Simulation summary

Formula  Method  Remark  log10 of the HPL rate constant k∞ in s⁻¹ at 200 °C  log10 of the HPL rate constant k∞ in s⁻¹ at 300 °C  log10 of the HPL rate constant k∞ in s⁻¹ at 400 °C
gas-phase reaction W(O)HF3 → WOF2 + HF  transition-state theory on ωB97M(2)//PBE0-D3(BJ)  not checked against measurements  -10.4  -6.2  -3.2
gas-phase reaction HfCl3(OMe) → HfHCl3 + HCHO  transition-state theory on CCSD(T)//PBE0-D3(BJ)  not checked against measurements; the saddle lies below the separated products  -15.2  -10.1  -6.5
gas-phase reaction V(NEt2)4 → V(NHEt)(NEt2)3 + C2H4  transition-state theory on ωB97M-V//PBE0-D3(BJ)  not checked against measurements  -16.7  -11.5  -7.8
gas-phase reaction GaCl2(OtBu) → GaCl2(OH) + Me2C=CH2  transition-state theory on PBE0-D3(BJ)  not checked against measurements  -10.0  -5.8  -2.8
gas-phase reaction AsH2(NMe2) → AsH3 + MeN=CH2  transition-state theory on ωB97M(2)//PBE0-D3(BJ)  not checked against measurements  -24.9  -18.2  -13.5
gas-phase reaction Zr(iPr)(NMe2)3 → ZrH(NMe2)3 + propene  transition-state theory on ωB97M(2)//PBE0-D3(BJ)  not checked against measurements  -1.7  0.8  2.6
the gas-phase reaction S(OtBu)2 → S(OH)(OtBu) + Me2C=CH2  transition-state theory on r²SCAN-D4//PBE0-D3(BJ)  not checked against measurements  -5.1  -1.7  0.7
gas-phase reaction Ga(NHMe)3 → GaH(NHMe)2 + HN=CH2  transition-state theory on ωB97M(2)//PBE0-D3(BJ)  not checked against measurements  -10.0  -6.0  -3.2
gas-phase reaction ZnH(nPr) → ZnH2 + propene  transition-state theory on ωB97M(2)//PBE0-D3(BJ)  not checked against measurements  -6.9  -3.4  -0.9
gas-phase reaction BH2(CF3) → BH + CHF3  transition-state theory on ωB97M-V//PBE0-D3(BJ)  not checked against measurements  -31.6  -23.7  -18.1
gas-phase reaction Nb(OEt)5 → NbH(OEt)4 + MeCHO  transition-state theory on r²SCAN-D4//PBE0-D3(BJ)  not checked against measurements; the saddle lies below the separated products  -5.7  -2.3  0.0
gas-phase reaction In(OiPr)3 → InH(OiPr)2 + Me2CO  transition-state theory on r²SCAN-D4//PBE0-D3(BJ)  not checked against measurements  1.9  4.1  5.7
gas-phase reaction GeMe3(NHEt) → GeMe3(NH2) + C2H4  transition-state theory on ωB97M(2)//PBE0-D3(BJ)  not checked against measurements  -17.0  -11.7  -8.0
the gas-phase reaction TeH(OMe) → Te + MeOH  transition-state theory on ωB97M-V//PBE0-D3(BJ)  not checked against measurements; the products need a change of spin  -5.4  -2.2  0.1
the gas-phase reaction ZrCl3(NHiPr) → ZrHCl3 + HN=CMe2  transition-state theory on ωB97M-V//PBE0-D3(BJ)  not checked against measurements; the saddle lies below the separated products  -4.2  -0.4  1.7
gas-phase reaction Ge(NiPr2)4 → Ge(NHiPr)(NiPr2)3 + propene  transition-state theory on ωB97M-V//PBE0-D3(BJ)  not checked against measurements  -16.6  -11.4  -7.8